Computed values

r2SCAN run on LiLaAg4Ge4 [P4mm] finished: density of states N(E) averaged over approximately E_F ± 0.2 eV = 0.392 states/eV per atom
PBE run on SnGeN2 [I-42d], at 16 GPa finished: density of states N(E) averaged over approximately E_F ± 0.2 eV = 0.018 states/eV per atom